First-principles data

trimanganese silicide (Pmmn, orthorhombic), (001) surface plane, 4.2 Å thick layer by DFT (PBEsol) (remark: doubtful: the cells may differ in a second way, such as a distortion that only some of them made, so their differences needn't come from the stated change) -> slab thickness d between the centres of the outermost atoms 2.605 Å
K₂CuIrH₆ (P3̄m1, trigonal), (112̄0) surface plane, 11.3 Å thick layer by hybrid DFT (HSE06) -> slab thickness d between the centres of the outermost atoms 10.71 Å, shortest interatomic distance 1.667 Å
double hexagonal close-packed iron monohydride, (112̄0) surface plane, 3.9 Å thick layer by DFT (r2SCAN) -> slab thickness d between the centres of the outermost atoms 2.454 Å, shortest interatomic distance 1.805 Å
SrBiO₂Br (P2₁/m, monoclinic), (010) surface plane, 6.4 Å thick layer by hybrid DFT (HSE06) (remark: doubtful: the cell's symmetry or starting geometry may have kept it from a lower structure) -> slab thickness d between the centres of the outermost atoms 4.293 Å
Ca₂LaTaO₆ (C2/m, monoclinic), (010) surface plane, 8.8 Å thick layer by hybrid DFT (HSE06) (remark: doubtful: the cells may differ in a second way, such as a distortion that only some of them made, so their differences needn't come from the stated change) -> slab thickness d between the centres of the outermost atoms 8.343 Å, shortest interatomic distance 1.848 Å
Mg₂Zn₃Ga₄ (Fmmm, orthorhombic), (110) surface plane, 4.4 Å thick layer by DFT (r2SCAN) (remark: doubtful: the cells may differ in a second way, such as a distortion that only some of them made, so their differences needn't come from the stated change) -> slab thickness d between the centres of the outermost atoms 3.128 Å
CaH₂PbO₂Br₂ (Cm, monoclinic), (010) surface plane, 9.7 Å thick layer by DFT (r2SCAN) -> slab thickness d between the centres of the outermost atoms 8.695 Å, shortest interatomic distance 0.959 Å
LiAuS₂ (C2/m, monoclinic), (010) surface plane, 12.4 Å thick layer by hybrid DFT (HSE06) (remark: doubtful: two programs disagree under PBEsol) -> slab thickness d between the centres of the outermost atoms 11.15 Å